Simulation summary

Crystal & Symmetry & Case & Theory & Remark & Directional harmonic mean hole mass ⟨1/m$_{h}$*⟩⁻¹ [m_e] \\
\hline
monoclinic SiGe$_{5}$N$_{8}$ & Pm, no. 6 & +5.4% shear strain between [001] and [010] & mBJ & doubtful & 4.808 \\
tetragonal Li$_{4}$Sr$_{4}$Bi$_{3}$Sb & I4mm, no. 107 & - & DFT (PBEsol) & - & 0.184 \\
monoclinic C$_{4}$H$_{9}$N$_{5}$ & C2/c, no. 15 & -1% biaxial strain in the (001) plane & r2SCAN meta-GGA & doubtful & 3.670 \\
Pb2Mg2SeTe3 & P-4m2 & - & WC & - & 0.626 \\